First-principles data

Co₂CrMnZr₂ (Cmcm), -3% (100) biaxial strain | HSEsol | net magnetization: 0.82 μB per atom
FeMn₃Si₄Y₂ (P4̄m2) | DFT-PBEsol | net magnetization: 0.60 μB per atom